Simulation summary

We ran DFT-r2SCAN on the Σ3 (110)/(114)[1-10] asymmetric tilt grain boundary in diamond-cubic Si (remark: not checked against measurements; may depend on the cell's size) and found that its ideal work of separation is 2.70 J m-2.

When the Rh (FCC) Sigma 11 (77$\bar{1}$)/($\bar{5}$$\bar{5}$7)[1$\bar{1}$0] asymmetric tilt GB is calculated with DFT-PBEsol (remark: not checked against measurements; the work of separation may be too high; may not be converged), the ideal work of separation is 4.15 J m-2.

We ran RPBE on the Σ11 (113)[1-10] symmetric tilt grain boundary in rock-salt TaC (remark: not checked against measurements) and found that its ideal work of separation is 3.47 J m-2.

We ran RPBE on the Σ7 (21-30)[0001] symmetric tilt grain boundary in hcp Zr (remark: not checked against measurements; a lower structure may exist; the work of separation may be too high; may not be converged; may depend on the cell's size) and found that its ideal work of separation is 2.76 J m-2.